* Co4Pd5 in I4/mmm, No. 139: DFT (r2SCAN) total magnetic moment per atom 1.07 μ_B/atom
* ScTa3N6 in C2, No. 5: DFT (r2SCAN) total magnetic moment per atom 0.00 μ_B/atom
* 2H-Ge, (0001) face: DFT (r2SCAN) work function 4.81 eV; vs experiment: Ge (Fd-3m): work function = 4.62 eV (photoelectric threshold)
* Cd2BeO3 in Pca21, No. 29: DFT (r2SCAN) density 7.04 g/cm^3, E_coh per atom 4.19 eV/atom
* CdAl3Sb5 in I41/a, No. 88: r2SCAN+rVV10 formation energy -0.15 eV/atom
* Ca2MnGeO6 in P21/c, No. 14: DFT (r2SCAN) density 4.88 g/cm^3, E_coh per atom 5.38 eV/atom
* Mn7Fe16O32 in P-1, No. 2: hybrid DFT (HSE06) computed minimum direct band gap 2.21 eV, density 4.90 g/cm^3, energy relative to competing phases 49 meV atom⁻¹
* MnTa7Nb8S8 in P4mm, No. 99, double counting: fixed, bands: pbesol, kelvin: 600: PBEsol+DMFT at 600 K with a fixed double counting magnetic-ion PDOS normalized to the total DOS at the poorer DMFT gap edge (0 when the gap is absent or determined by a wide band) 0.00 %
* LiI in P63mc, type: rock salt: derived from the RPA on a second structure type (on r2SCAN's orbitals) magnitude of the RPA total-energy difference relative to the rocksalt (B1) phase 14 meV atom⁻¹
* YBiS3 in C2/m, no spin: r2SCAN+rVV10 atomic volume 26.0 A^3/atom
* RbK2LiGe2Si2 in Pnma, No. 62, temperature: 300: Boltzmann equation in PET-MAD, on a structure that the potential relaxed and DFT didn't average lattice thermal conductivity at 300 K from the Boltzmann transport equation with a machine-learned potential 0.57 W/(m·K), lattice thermal conductivity along the most conductive direction at 300 K from the Boltzmann transport equation with a machine-learned potential 0.69 W/(m·K), lowest directional lattice thermal conductivity at 300 K from the Boltzmann transport equation with a machine-learning interatomic potential 0.41 W/(m·K), MLIP-based Boltzmann-transport lattice thermal conductivity anisotropy (highest/lowest direction) at 300 K 1.69, average isotopically pure lattice thermal conductivity at 300 K (BTE, machine-learning potential) 0.58 W/(m·K), mean relative phonon linewidth at 300 K (BTE, machine-learning potential) 4.33 %
* Nb2Cr4C3 in Pnma, No. 62, spin-restricted: DFT (r2SCAN) atomic volume 11.0 A^3/atom
* NbF in P21/c, No. 14: DFT (r2SCAN) atomic volume 18.7 A^3/atom
* ThMn4C4 in I4/m, No. 87: DFT (r2SCAN) density 8.04 g/cm^3, energy relative to competing phases 99 meV atom⁻¹, E_coh per atom 5.56 eV/atom, total density of states (TDOS) at EF 0.41 per eV per atom
* Zn2MnSnO6 in R3, No. 146: r2SCAN+U+rVV10 formation energy -1.81 eV/atom
* Co3Ni4H3 in R-3m, No. 166, (0001) face: DFT (r2SCAN) γ_surf 1.23 J/m²
* TaFeSi in Pnma, No. 62: DFT-PBEsol bulk modulus B0 252 GPa
* ScCo2Pt in I4/mmm, No. 139: DFT (r2SCAN) computed E_gap 0.00 eV
* Lu2BeO4 in I-42d, No. 122: DFT (r2SCAN) total magnetic moment per atom 0.00 μ_B/atom
* Y2Ga4Ge3 in Cm, No. 8, spin-restricted: DFT (r2SCAN) formation energy -0.51 eV/atom
* antiperovskite Mg3SbN: r2SCAN+rVV10 formation energy -0.78 eV/atom
* LuZrMnB6 in Pbam, No. 55, double counting: fixed, kelvin: 600: PBEsol+DMFT at 600 K with a fixed double counting magnetic-ion PDOS normalized to the total DOS at the poorer DMFT gap edge (0 when the gap is absent or determined by a wide band) 0.00 %, site-averaged persistent magnetic moment μ_Mn in DMFT 0.20 μ_B
* Cd2VSbO6 in P21/c: r2SCAN+U atomic volume 11.5 A^3/atom
* NiCr3O6 in R-3, No. 148: r2SCAN+U atomic volume 9.7 A^3/atom